First-principles data

* amorphous InGaZnO4 of low density (4.75 g/cm³), O atom (bonded to 1 Ga and 2 Zn; 3.79 Å from the defect) at interstitial H (charge -1; as a hydroxyl; nearest metals Zn at 2.5 Å, In at 2.6 Å, Zn at 2.6 Å, In at 3.0 Å and Zn at 3.0 Å): HSE06 on r2SCAN geometries (remark: such values missed their lab check; a learned potential made the glass; it may ionize in a larger cell; metals trap two of the electrons, and in HSE06 such forms are almost never as stable as charge +1; the sign means little, as η is near 1) ¹⁷O quadrupolar coupling constant C_Q -3.04 MHz